Simulation summary

LiNiVO4 (space group No. 74); r2SCAN+U; density 4.36 g/cm³; energy above competing phases -8 meV/atom; vs experiment: LiNiVO4 (spinel, Fd-3m): density = 4.328 g/cm³ (X-ray density)
LuAuSn (space group No. 186); r2SCAN; bulk modulus 91 GPa
MgNi2Sn2 (space group No. 164); r2SCAN; net magnetic moment 0.0 μB/atom
Rb2PdBr3F (space group No. 38); r2SCAN+rVV10; volume 30 Å³/atom
BaSrB2O5 (space group P-1); r2SCAN; density 4.01 g/cm³; energy above competing phases 9 meV/atom; cohesive energy 6.37 eV/atom
CaAlBO4 (space group Pnma); evGW0 from r2SCAN; least direct gap by evGW0 8.89 eV
Cu2MgO4 (space group P2/m); r2SCAN (remark: the magnetic order is undecided); largest atomic moment 0.99 μB; magnetisation 0.00 T; size of the spin polarisation at Fermi level 0.0 %; lead of parallel spins over the best other order -1 meV per magnetic atom
Cu2SiS3 (space group No. 44); r2SCAN+rVV10; volume 17 Å³/atom